First-principles data

Compound; Space group; Case; Functional; Remark; Result
antipolar orthorhombic (Pbca) Hf0.5Zr0.5O2 with Gd on 6.25% of the cation sites and compensating vacancies on 1.56% of the O sites; -; clamped to the polar phase's (111) plane at +2% biaxial strain, in its own lowest orientation, one quasi-random Hf15Zr15Gd2O63 cell; HSE06 on r2SCAN+rVV10 geometries; not checked against measurements; relative energy with respect to the ferroelectric Pca2_1 film -2.6 meV per formula unit
amorphous In-Ga-Zn oxide (In:Ga:Zn = 3:1:2); -; O atom (bonded to 2 In and 1 Ga at 1.85 to 2.17 Å), defect-free, quenched sample 4; HSE06 on r2SCAN geometries; "such values missed their lab check; a learned potential made the glass"; ¹⁷O quadrupole coupling constant (C_Q) 4.64 MHz
dehydrated amorphous SiO₂ with strained, exposed Si sites and 1.4 free OH/nm²; -; "C atom (bonded to 3 H and O; one of 4 alike) of intact adsorbed Hf(OMe)4, surface concentration Γ = 0.69 nm⁻²"; r2SCAN+rVV10; "one small patch, and a learned potential made the glass; the surface is metastable, as it has a lower form; at best metastable, as a reacted form is lower"; "carbon–hydrogen bond length 1.09 Å; carbon–oxygen bond length 1.41 Å; vertical distance above the highest heavy atom of the adsorbate-free surface 2.9 Å"
step in which adsorbed AlH₃F and adsorbed TaF₄ react to give adsorbed TaHF₄ and adsorbed AlH₂F on Al-terminated Al₃Ta(110); -; -; optB88-vdW//rev-vdW-DF2; this method puts whole depositions too far uphill; surface reaction energy ΔE, each adsorbate in its own cell -0.27 eV
diffusion of the interstitial O along the Σ3 (112)[1-10] symmetric tilt grain boundary in CsCl-type NiAl; -; -; r2SCAN; not checked against measurements; "migration barrier along [11̄0] 0.82 eV; migration barrier along [111̄] 1.08 eV; lowest activation energy for migration along the boundary minus that in the bulk 0.76 eV; migration barrier in the easiest direction minus the bulk's, plus the segregation energy -0.31 eV"
indium gallium zinc oxide; P2/m, no. 10; indium monovacancy, Ga and Zn ordered in rows, charge -1, spin 1, on the In site with 6 O at a mean 2.19 Å, about C2h symmetry, nucleus: O with 1 Zn at 2.02 Å and 2 In at 2.23 Å, with the most spin, mean of 2 alike; HSE06; this charge is never the stable one; "a_iso(¹⁷O) -25.3 MHz; electron–nuclear dipolar coupling constant T for ¹⁷O (A∥ = A_iso + 2T) -66.5 MHz; ¹⁷O quadrupolar coupling constant C_Q -14.6 MHz; quadrupole asymmetry parameter 0.02; Voronoi spin population of the atom 0.926 electrons; site-projected net spin of s character (PAW sphere) 0.013 electrons"
OH-terminated m-HfO₂(1̄11) (terminal OH: 2.3 nm⁻², bridging OH: 2.3 nm⁻²); -; "C atom (in C6H17HfN2O; bonded to 3 H and N; one of 2 alike) of the adsorbed product of the step O-Hf(NEtMe)3* + H2O → O-Hf(NEtMe)2(OH)* + HNEtMe (earlier: Hf(NEtMe)4 binds at O-H and loses NEtMe as HNEtMe), surface concentration Γ = 0.76 nm⁻²"; r2SCAN+rVV10; the product may have lower forms; "C-H bond length (min) 1.09 Å; longest C–H bond 1.10 Å; carbon–nitrogen bond length 1.45 Å; vertical distance above the highest heavy atom of the adsorbate-free surface 3.8 Å"
splitting of the silicon model compound Si(OH)₃-SiH₃ at the Si-Si bond by the F⁻ anion in water; -; 2 added explicit waters, c(etchant) = 1 mol/L, along the associative path; LC-ωPBE-D3(BJ)/SMD//B3LYP-D4; "this method missed its lab check; the change with temperature is unreliable; B3LYP-D4 and ωB97M-V disagree, so the saddle may be misplaced"; log10 of the pseudo-first-order Eyring rate constant per bond in s⁻¹ at 80 °C and 1 mol/L etchant 2.6
PF₃ overlayer on NiSi(010) (mixed Ni/Si termination, b < a < c); -; periodic surface cell of 1.16 square nanometres; optB88-vdW//rev-vdW-DF2; not checked against measurements; "E_ads per adsorbate at 0.9 nm⁻² (average, negative = bound) -1.04 eV; E_ads per adsorbate at 1.7 nm⁻² (average, negative = bound) -1.06 eV; E_ads per adsorbate at 2.6 nm⁻² (average, negative = bound) -1.08 eV; E_ads per adsorbate at 3.5 nm⁻² (average, negative = bound) -1.05 eV; E_ads per adsorbate at 6.1 nm⁻² (average, negative = bound) -0.80 eV"
clean Si(100)-p(2×2) with buckled dimers; -; "C atom (bonded to O and Co; one of 2 alike) of intact adsorbed Co(CO)3(NO), surface concentration Γ = 0.85 nm⁻²"; PBEsol ΔSCF on r2SCAN+rVV10 geometries; "not checked against measurements; less sure, as electrons probably drifted into a level that the hole pulls down"; ΔE_B(C 1s) referenced to gas-phase Co(CO)₃(NO) (C bonded to O and Co) -2.35 eV
surface dissociation step Rh(C₂H₅)(PF₃)₂* + * → Rh(C₂H₄)(PF₃)₂* + H* on Al/Rh-terminated RhAl(110); -; -; harmonic transition-state theory on optB88-vdW//rev-vdW-DF2; the same calculation in rev-vdW-DF2 missed its lab check on barriers; "base-10 logarithm of the forward reaction rate constant in s⁻¹ at 200 °C 5.1; base-10 logarithm of the forward reaction rate constant in s⁻¹ at 300 °C 6.4; base-10 logarithm of the forward reaction rate constant in s⁻¹ at 400 °C 7.4; log₁₀(k_−1/s⁻¹), reverse step, per site with θ = 1 for each reacting adsorbate, T = 300 °C 3.1"
O-precovered Ru(0001) (0.25 ML, hcp sites, 2×2); -; "C atom (bonded to 3 C and Ru; one of 3 alike) of intact adsorbed (2,4-dimethylpentadienyl)(ethylcyclopentadienyl)ruthenium, surface concentration Γ = 0.99 nm⁻²"; r2SCAN+rVV10; -; "shortest C–C bond length 1.43 Å; maximum C–C bond length 1.50 Å; carbon–ruthenium bond length 2.24 Å; vertical distance above the highest heavy atom of the adsorbate-free surface 3.7 Å"
alpha-aluminum(III) oxide; -; fluorine at the oxygen position, charge 0, spin 1/2, about C2 symmetry, nucleus: Al with 1 F at 1.78 Å and 5 O at 1.85 to 1.97 Å, 2.96 Å from the atom with the most spin, mean of 2 alike; PBEsol on HSE06 geometries; this charge is never the stable one; "²⁷Al quadrupolar coupling constant -2.73 MHz; Voronoi spin population of the atom 0.011 electrons"
clean (110) surface of tungsten; -; "reaction [CH2O]* + Hf(NMe2)4 → NMe2* + [CH2O]Hf(NMe2)3* (Hf(NMe2)4 = tetrakis(dimethylamido)hafnium) at a full inhibitor layer of trimethoxy(propyl)silane (bound by Si(nPr)(OMe)3 → SiC5H13O2* + CH2O* + ½ H2; 2.0 per nm²), 1.48 nm² periodic slab model"; r2SCAN+rVV10; "not checked against measurements; an unconfirmed saddle"; "E_TS relative to the separated reactants 1.34 eV; barrier height measured from the adsorbed state 2.23 eV"
SiH₂ adsorbed on Ir(111)-(2×2)-O with 0.25 ML O in fcc hollows; -; coverage 0.98 per nm², reacted: split into SiH (on Ir and O) and H (on Ir), 1 Si-H bond opened; r2SCAN+rVV10; "not checked against measurements; other products may be lower"; reactive adsorption energy relative to the gas-phase molecule (negative = exothermic) -5.87 eV
an intermediate of the gas-phase ligand exchange Ga(CH3)3 + AlH3 → GaH(CH3)2 + AlH2(CH3); -; singlet, with both the old and the new bonds; ωB97X-D3(BJ); -; "separation of the aluminum and carbon atoms between which the reaction forms a bond 2.10 Å; Al–C Mayer BO (bond made in the reaction) 0.67"
the gas-phase dissociation GeMe2(vinyl) → GeMe(vinyl) + CH3; -; -; r2SCAN-D4//ωB97X-D3(BJ); not checked against measurements; bond dissociation energy at 0 K 2.01 eV
clean (110) surface of molybdenum; -; inhibitor layer of phenylphosphonic acid (bound by PhPO3H2 → PC6H6O3* + ½ H2), 1.54 nm² periodic slab model; RPBE//r2SCAN+rVV10; r2SCAN+rVV10 missed its lab check on layers' densities and losses; maximum coverage before sites run out or added molecules gain over 2.0 eV less than the first 2.0 molecules per nm²
bare AlN(10-10); -; "C atom (in C4H12NSi; bonded to 3 H and N; one of 2 alike) of reacted SiMe2(NMe2)2 (split into C4H12NSi (on Al and N) and C2H6N (on Al)), coverage 1.08 per nm²"; r2SCAN+rVV10; other products may be lower; "carbon–hydrogen bond length 1.09 Å; carbon–nitrogen bond length 1.48 Å; vertical distance above the highest heavy atom of the adsorbate-free surface 2.7 Å"
4H-carborundum; -; aluminum at the silicon position, Si(h) site, total magnetization 1 μ_B (q = 0) and 0 μ_B (q = -1); HISS; such values missed their lab check; "vertical transition energy for radiative electron capture, initial charge state 0 2.88 eV; vertical excitation energy from the defect level to the CBM, initial charge state -1 3.65 eV; Franck-Condon photoionization energy for hole release from charge 0 0.80 eV"
gas-phase abstraction Al(CH3CH(CH3)O)(CH3)2 + CH3 → Al(CH3CH(CH3)O)(CH2)(CH3) + CH4; -; -; ωB97X-D3(BJ); -; "Δ_rS(298 K, 1 bar) -12.3 J/(mol K); zero-point energy correction to the reaction enthalpy 6.7 kJ/mol"
amorphous Si3N4 with 4.3 F and 4.3 NH per nm²; -; "reaction Ru(tmm)(CO)3 → RuC7H6O3* (in which the surface's Si-N bond parts; Ru(tmm)(CO)3 = tricarbonyl(trimethylenemethane)ruthenium), 1.16 nm² cell"; r2SCAN+rVV10; "not checked against measurements; its edge-sharing tetrahedra may be unusually reactive; one patch of a glass that a learned potential made; the slab has a lower form"; reaction energy before product desorption, relative to the separated reactants -0.21 eV
gas-phase reaction Sc(N(CH3)2)3 → Sc(N(CH3)2)2(CH3N) + CH3; -; -; a collision-limit estimate on PBE0-D3(BJ) with Lindemann falloff; not checked against measurements; lg(k_upper / s⁻¹) at 300 °C, 100 Pa of N₂ -10.1
reaction Rh(CH2CHCHCH2)Cp(g) + 19 O3(g) → Rh(s) + 9 CO2(g) + 9/2 H2(g) + 19 O2(g) + H2O(g); -; -; r2SCAN+rVV10//rev-vdW-DF2; this method missed its lab check, putting depositions too far uphill; "electronic reaction energy ΔE_r -72.69 eV; Gibbs reaction energy at 200 °C, all gases at 1 bar each -81.89 eV; Gibbs reaction energy at 300 °C, all gases at 1 bar each -83.73 eV; Gibbs reaction energy at 400 °C, all gases at 1 bar each -85.54 eV"